First-principles data

r²SCAN on HSE06 geometries run on β-Si3N4 (P63/m), vanadium (V, which isn't a vacancy) on Si's site, charge -2, spin 3/2, about Cs symmetry, nucleus: N with 2 Si at 1.66 Å and 1 V at 2.00 Å, 2.0 Å from the atom with the most spin finished: quadrupolar coupling constant CQ for nitrogen-14 = 1.31 MHz, net spin within the atom's Voronoi cell = 0.056 electrons
HSE06 hybrid DFT run on hexagonal BN, B antisite on the N site neighboring Si on the B site (BN–SiB), at the measured lattice, charge 0, spin 1/2, about Cs symmetry, nucleus: N with 3 B at 1.43 to 1.46 Å, 2.54 Å from the atom with the most spin, mean of 2 alike (remark: the sign means little, as η is near 1) finished: quadrupolar coupling constant CQ for nitrogen-14 = 0.56 MHz, asymmetry parameter η = 0.98
r²SCAN on HSE06 geometries run on wurtzite AlN (P63mc), Li on the Al site neighboring Sc on the Al site (LiAl–ScAl), charge +1, spin 3/2, about Cs symmetry, nucleus: N with 3 Al at 1.91 to 1.94 Å and 1 Li at 2.11 Å, with the most spin finished: quadrupolar coupling constant CQ for nitrogen-14 = 4.78 MHz, net spin within the atom's Voronoi cell = 0.666 electrons